Calculated properties

rhombohedral Ba2LaTaO6 (space group R-3), sulfur-for-oxygen substitution (S_O), 1 in 18; TM; calculated widest gap near the Fermi level: 2.897 eV; calculated gap between filled and empty levels: 2.897 eV